Calculated properties

DFT (r2SCAN) predicts that FeGaSi (F4̄3m) (constrained to the FeGaGe lattice) has a mean distance to the closest neighbouring atom of 2.429 angstrom and a Si-site bond length averaged over the 4 nearest neighbours of 2.429 angstrom.

DFT (r2SCAN) gives white tin (Sn) (-1% biaxial strain parallel to (110)) an ε_⊥ (normal to the (110) plane) of 0.714 %.

hybrid DFT (HSE06) gives MnPt5 (Cmmm) (+2% biaxial strain in the (010) plane, other dimensions held) a theoretical band gap of 0.00 eV.

DFT-PBEsol predicts that Cs₂FBr (R3̄m) (remark: without LO-TO splitting) has a highest-frequency Γ mode without LO–TO splitting of 149 1/cm.

DFT-PBEsol gives ordered Ba₀.₂₅Sr₀.₂₅Ca₀.₅O (P4/mmm) a m_e* of 0.54 m_e.

HISS gives MgCuGaSe₃ (Cm) a theoretical band gap of 1.79 eV.

hybrid DFT (HSE06) predicts that TiRu₅Al₄ (P4/mmm) has a theoretical band gap of 0.00 eV.

r2SCAN+rVV10 predicts that NiCuIn₄ (P4/mmm) has a density of electronic states g(E) within roughly 0.2 eV on either side of the Fermi level of 0.333 states/eV per atom.